DFT results

1. Co₇Na₄O₁₆ in P2₁, #4: DFT-PBEsol bulk elastic modulus 116 GPa
2. NiRu₂Si₂Sn in P4/mmm, #123: DFT-PBEsol bulk elastic modulus 203 GPa
3. Cl₆Cs₂LiMn in Fm3̄m, #225: SevenNet-l3i5 (machine-learned potential) bulk elastic modulus 24 GPa
4. CrIr₂Mn in P2/m, #10: PET-OMat-S (machine-learned potential) bulk elastic modulus 257 GPa
5. As₂CoRh in Pmn2₁, #31: DFT-PBEsol bulk elastic modulus 176 GPa
6. B₂KO₆Sb in R3̄, #148: optB88-vdW bulk elastic modulus 68 GPa
7. Ni8Ge in I4/mmm: SevenNet-l3i5 (machine-learned potential) bulk elastic modulus 197 GPa
8. RhCoHgAl in F-43m, on the lattice of RhCoZnAl: MACE-MPA-0 (machine-learned potential) bulk elastic modulus 356 GPa
9. BaGeHgSr in F4̄3m, #216: DFT-r2SCAN bulk elastic modulus 34 GPa
10. Ta2GaC in R-3m: SevenNet-0 (machine-learned potential) bulk elastic modulus 174 GPa
11. B₄C₂Cu₃RhY₂ in C222, #21: MACE-MPA-0 (machine-learned potential) bulk elastic modulus 158 GPa
12. InLaSeTe in R3m, #160: DFT-HSE06 bulk elastic modulus 28 GPa
13. ScSeCl in Pmmn: HSE06+D3 bulk elastic modulus 26 GPa
14. Nb₈Pd in Fmmm, #69: MACE-MPA-0 (machine-learned potential) bulk elastic modulus 181 GPa
15. La2FeGe4 in Amm2: PET-OMat-S (machine-learned potential) bulk elastic modulus 69 GPa
16. Cl₄HgK₂ in C2/m, #12: DFT-PBEsol bulk elastic modulus 19 GPa